First-principles data

Within r2SCAN + transition-state theory with r2SCAN vibrations, the Si adatom on the Si-terminated (112) surface of C11b MoSi2 (surface atoms displaced to the lowest-energy structure found in the as-cut cell) (remark: this method missed its lab check on pure metals' adatoms; may depend on the cell's size; this form of the face wouldn't be stable in equilibrium) is found to have a log10 of the defect's own diffusion coefficient in cm²/s at 300 °C (across [11-1]) of -8.4.

Within LAK on r2SCAN geometries, an O atom (bonded to 3 In; 3.48 Å from the defect) at interstitial H (charge -1; as a hydroxyl; nearest metals In at 2.5 Å, In at 2.6 Å, In at 2.8 Å, In at 2.8 Å and In at 3.0 Å) in amorphous In2O3 (remark: such values missed their lab check; a learned potential made the glass; it may ionize in a larger cell; metals trap two of the electrons, and in HSE06 such forms are almost never as stable as charge +1; includes a lasting rearrangement of the glass) is found to have a quadrupole coupling C_Q of ¹⁷O of 1.65 MHz.

Ni_4 on single-layer MoTe2 (adsorption only, no surface reaction) was studied in r2SCAN+rVV10 (remark: this method missed its lab check; an atom lies within the surface; rests on an intact structure that is metastable against reacting with the surface; the flat form isn't level), where its energy of the heaped or upright form less the flat-lying form equals 1.29 eV.

The (V_{O} + Zr_{Hf}) complex in m-HfO2 (charge -1, spin 1/2, on the O site with 4 Hf at a mean 2.20 Å, about C1 symmetry, nucleus: Hf with 6 O at 2.05 to 2.25 Å, 3.36 Å from the atom with the most spin) was studied in PBEsol on HSE06 geometries (remark: hardly checked against measurements for such a metal; the orbital term is left out, and may be large; the isotropic part lacks core polarization), where its isotropic ¹⁷⁷Hf hyperfine coupling a equals 29.1 MHz and its axial ¹⁷⁷Hf hyperfine coupling b (A∥ = a + 2b) equals 3.46 MHz.